DFT results

DFT (r2SCAN) predicts that CuSnF6 (space group C2/c) has a valence band effective density of states N_v at 300 K of 2.9e+20 per cm³, a splitting between the top valence band and the next same-spin band of 0.00 eV and a ΔE to VB top of opposite spin of 0.83 eV.